First-principles data

- rhombohedral RbScIn2Cl6 in R3, neutral indium vacancy defect (VIn) (site 1 of 2), 30-atom cell: DFT (PBEsol) mean outward shift of the defect site's first shell of neighbours 0.294 Å, largest shift of a host atom 3.037 Å
- Mg3N2 in Ia-3, Be substituting for Mg, 1 in 24: HSE06 hybrid DFT (remark: doubtful: it includes the strain energy of another functional's geometry) substitution energy 0.5 eV